DFT results

Compound; Space group; Case; Method; Remark; Result
GeC; #136; -; PET-OMat-S (machine-learned potential); -; "isotropic shear modulus μ (Hill approximation) 121.2 GPa; isotropic Young's modulus in the Voigt–Reuss–Hill (VRH) scheme 287.6 GPa; c11 292.6 GPa; c12 83.56 GPa; c13 59.06 GPa; c33 392.4 GPa"
calcium ruthenium aluminum oxide Ca₂RuAlO₆; #225; -; PBEsol; "not the ground state; doubtful"; "VRH Poisson's ratio 0.266; longitudinal sound velocity v_l (polycrystalline) 8.192 km/s; polycrystalline shear wave velocity 4.628 km/s; Θ_D (elastic) 694.7 K"
BaGa₄Al₃ intermetallic; #123; Zn at the Al position (Zn_Al) (8-fold site), 1 in 12; r2SCAN; -; average DOS within approximately ±0.4 eV of the Fermi level 0.263 states/eV per atom
Mg₂Y intermetallic; #141; Ta at the Y position (Ta_Y), 1 in 8; vdW-DF2; -; average DOS within approximately ±0.4 eV of the Fermi level 0.976 states/eV per atom
CaCu₃Si₄O₁₂; #204; -; PBEsol; -; V/N 8 A^3/atom
Ta₇Mo intermetallic; #47; neutral Mo-on-Ta antisite (Mo_Ta) (site 4 of 5), 32-atom cell, Mo-rich; mBEEF; doubtful: it includes the strain energy of another functional's geometry; E_form -0.1 eV
hafnium tungsten oxide HfW₂O₈; #164; Ta at the W position (Ta_W), 1 in 6; PBEsol+SOC; -; "total magnetic moment per cell 0.998 Bohr magnetons; largest local spin magnetic moment μ_spin 0.473 Bohr magnetons; largest single-atom μ_orb (magnitude) 0.184 Bohr magnetons"
NbPt2; Immm; In substituting for Nb, 1 in 9; r2SCAN+SOC; doubtful: it includes the strain energy of another functional's geometry; substitutional energy 1.8 eV